DFT results

Compound & Symmetry & System & Functional & Remark & Result & experiment \\
\hline
TaWMo2Se8 & Imm2 & Ga substituting for Mo, 1 in 4 & r2SCAN+D3(BJ) & - & substitution energy 3.80 eV & - \\
NaPoSe2 & I41/amd & (101) surface, 5.3 Å film & HSE06 & - & density of states within about 0.2 eV of the Fermi level 0.328 states/eV per atom & - \\
Cs2LiFeCl6 & Fm-3m & (110) surface, 14.1 Å film & HSE06 & not the ground state & ionization energy 7.67 eV & - \\
orthorhombic FeLuO$_3$(100) surface & Pnma & film 11.0 angstroms in thickness & r²SCAN & - & electron affinity 4.46 eV & - \\
InGa5BAs7 & R3m & Cd substituting for In, 1 in 4 & N12 & doubtful: the moment doesn't fit the electron count, so bands are partly filled on this k-mesh & net spin moment of the cell 0.557 μB; largest spin moment on one atom 0.070 μB & - \\
AlBaFSi & P4/nmm & - & SCAN+rVV10 & doubtful: it includes the strain energy of another functional's geometry & formation energy -1.83 eV/atom & - \\
Co$_4$Hf$_3$In$_4$Ni$_4$Zr & P$\bar{4}$3m & - & r²SCAN & - & net magnetic moment 0.49 μB/atom & - \\
Ag$_2$CaGa(10$\bar{1}$0) surface & R$\bar{3}$m & film 5.2 angstroms in thickness & HISS & - & work function 3.21 eV & - \\
Al$_2$In$_3$Sb$_5$(100) surface & I$\bar{4}$m2 & film 4.5 angstroms in thickness & HSE12s & doubtful: it includes the strain energy of another functional's geometry & surface energy 0.42 J/m2 & - \\
GeSb$_2$Ti$_5$(101) surface & I4/mcm & film 9.2 angstroms in thickness & BEEF-vdW & - & density of states within about 0.2 eV of the Fermi level 1.206 states/eV per atom & - \\
F$_3$InV(110) surface & C2/m & film 11.1 angstroms in thickness & HSE06 & - & computed band gap 0.00 eV & - \\
Na3NbSe4 & I-43m & (001) surface, 7.4 Å film & r²SCAN & - & ionization energy 6.29 eV & - \\
Ta4FeRh & - & (101) film, about 8 Å thick, with Co for the outermost Fe & LDA & - & computed band gap 0.00 eV & - \\
O$_6$Ra$_2$SbSc & Fm$\bar{3}$m & - & PET-MAD-S 1.6 (machine-learned potential) & - & shear modulus (Hill average) 89.62 GPa; Young's modulus (Hill average) 217.6 GPa; elastic constant C11 234.4 GPa; elastic constant C12 73.13 GPa; elastic constant C44 96.17 GPa; Poisson's ratio (Hill average) 0.214 & - \\
AlAs$_2$In$_2$P & P1 & - & r²SCAN & - & computed widest gap near the Fermi level 1.154 eV; computed gap between filled and empty levels 1.154 eV & - \\
MgPd$_4$Pt(010) surface & Cmmm & film 11.6 angstroms in thickness & HSE06 & - & work function 4.94 eV & - \\
double perovskite Ca$_2$MgO$_6$W(010) surface & - & film 8.3 angstroms in thickness & GGA-PBEsol & - & electron affinity 3.47 eV & - \\
AuLa(001) surface & Pnma & film 5.9 angstroms in thickness & r²SCAN & - & density of states within about 0.2 eV of the Fermi level 1.359 states/eV per atom & - \\
AsGa$_3$PSb & Cm & - & r²SCAN & - & formation energy -0.34 eV/atom & - \\
H$_6$IrK$_2$Na(110) surface & Fm$\bar{3}$m & film 5.7 angstroms in thickness & HISS & - & computed smallest direct gap 3.696 eV & - \\
BNi$_6$Si$_2$ & P31m & neutral V$_{Ni}$ (12-fold site), cell size N$_{atoms}$ = 27 & r²SCAN & doubtful: the result may have an error that comes from the set-up or the analysis & mean outward shift of the defect site's first shell of neighbours -0.088 Å & - \\
Cu$_2$Se$_2$SiTe$_2$Zn & Fmm2 & Sn$_{Si}$, on 1 of 4 sublattice sites & r²SCAN & - & lattice constant a 8.145 Å; lattice constant b 8.266 Å; lattice constant c 11.55 Å; mean distance from the doped site to its 4 nearest neighbours 2.669 Å; change in volume per atom 2.112 % & - \\
AlNTi & I$\bar{4}$m2 & neutral V$_{Al}$, cell size N$_{atoms}$ = 30 & r²SCAN & doubtful: the average over energy may be far from the value at the Fermi level itself, and can even change the other way & density of states within about 0.4 eV of the Fermi level 0.547 states/eV per atom & - \\
Hg$_2$MgTe$_3$(100) surface & Imm2 & film 9.2 angstroms in thickness & HSEsol & - & electron affinity 3.94 eV & - \\
GeSi$_4$Sn & P$\bar{3}$m1 & - & rev-vdW-DF2 & - & density of states within about 0.4 eV of the Fermi level 0.099 states/eV per atom & - \\
beta-Mn-type Al$_2$CMo$_3$ & - & Nb$_{Mo}$, on 1 of 12 sublattice sites & r2SCAN+SOC & doubtful: it includes the strain energy of another functional's geometry & substitution energy -0.81 eV & - \\
GeSb$_2$Sc$_2$Te$_7$ & P$\bar{3}$m1 & P$_{Te}$ (next to 3 Sc), on 1 of 21 sublattice sites & vdW-DF3-opt1 & - & computed widest gap near the Fermi level 0.422 eV; computed gap between filled and empty levels 0.000 eV & - \\
Rh$_5$W$_4$Zn(101) surface & P4/mmm & film 10.9 angstroms in thickness & r²SCAN & - & density of states within about 0.2 eV of the Fermi level 0.669 states/eV per atom & - \\
AsCu$_3$S$_4$ & P$\bar{4}$3m & Cd$_{As}$, on 1 of 4 sublattice sites & r2SCAN+SOC & - & density of states within about 0.4 eV of the Fermi level 0.443 states/eV per atom & - \\
Ti3IrCo2 & P4/mmm & (110) surface, 8.3 Å film & r²SCAN & doubtful & computed band gap 0.00 eV & - \\
AlAs & - & Cu$_{Al}$, on 1 of 16 sublattice sites & HSE06 & - & computed widest gap near the Fermi level 1.679 eV; computed gap between filled and empty levels 0.000 eV & undoped AlAs (zinc blende, F-43m): band gap = 2.2 eV (300 K) \\
wolframite InNbO$_4$(010) surface & - & film 11.6 angstroms in thickness & HSE03 & - & ionization energy 7.87 eV & - \\